Simulation summary

* HfWRuC (P-6m2), Re substituting for W, 1 in 8: OFR2 (remark: doubtful: it includes the strain energy of another functional's geometry) substitutional energy 0.5 eV
* Ba2PtCuZn6 (R-3m), Cd substituting for Zn, 1 in 18: HSE06 substitutional energy 0.1 eV
* Co₁₂Y₂P₇ (P6̄), Sc-for-Y substitution (ScY) (15-fold site), 1 in 4: PBEsol substitutional energy -0.1 eV
* FrKAg2Te2 (P-3m1), Cl substituting for Te, 1 in 8: SCAN (remark: doubtful: it includes the strain energy of another functional's geometry) substitutional energy 0.4 eV